compound	symmetry	system	functional	remark	result
MnNi5	#189	-	PET-OMat-S (machine-learned potential)	-	lowest optical phonon at the zone centre (negative if imaginary) 141.1 cm⁻¹
AlBaFSi	#129	(101) slab, 11.5 Å thick film	r2SCAN meta-GGA	-	ionization energy 3.8 eV
ordered Bi2S2.5Se0.5	#12	(010) slab, 4.0 Å thick film	HSE12s	-	calculated smallest direct gap 2.051 eV
Co4Fe3MnNi8	#25	-	TASK	-	density of states within about 0.4 eV of the Fermi level 0.633 states/eV per atom; spin polarisation near the Fermi level -58.39 %; largest spin moment on one atom 3.715 μB
InS3Si	#162	-	MS1	doubtful: it includes the strain energy of another functional's geometry	formation energy -0.6 eV per atom
CuGaLaNi	#160	(11-20) slab, 8.4 Å thick film	MS-B86bl	-	density of states within about 0.2 eV of the Fermi level 0.776 states/eV per atom
Mg2ScSn3	Cmmm	(100) surface, 4.5 Å film	r2SCAN+D3(BJ)-ATM	-	calculated band gap 0.0 eV
B2 PdAl	Pm-3m	Mn substituting for Pd, 1 in 16	MACE-MPA-0 (machine-learned potential)	-	substitution energy 1.3 eV
A15 iron	-	(001) slab, 7.2 Å thick film	PBEsol+DMFT	-	largest lasting moment of a d shell in the paramagnet 2.857 μB; largest instantaneous moment of a d shell 2.954 μB
Nb4NiAs	P4/mcc	(101) surface, 5.8 Å film	MACE-MPA-0 (machine-learned potential)	-	surface energy 1.9 J/m²
CuInSn	-	slab cut parallel to the (101) plane, around 11 Å thick, {111} surface in the parent cubic setting, substitutional Pd on the outermost In sites	DFT (PBEsol)	doubtful	density of states within about 0.2 eV of the Fermi level 0.408 states/eV per atom
MgPb4Se5	C2/m	(100) surface, 12.2 Å film	DFT (PBEsol)	-	electron affinity 3.5 eV